Ni(VO)$_2$(PO$_4$)$_2$·4H$_2$O (I4/m) | r²SCAN+U (remark: the magnetic order is undecided) | largest atomic moment: 1.72 μB | magnetisation: 0.18 T | lead of parallel spins over the best other order: 0.0 meV per magnetic atom